{"compound": "P at the Σ9 (114)[1-10] symmetric tilt grain boundary in fcc Cu", "system": "substituting for Cu, 3.69 solute atoms per nm²", "method": "r²SCAN", "remark": "a lower structure may exist", "shortest P-Cu distance [Å]": 2.36, "shortest P-P distance [Å]": 2.53, "Bader charge of the P solute [e]": -0.43, "expansion normal to the boundary, relative to the clean one [Å]": 0.06}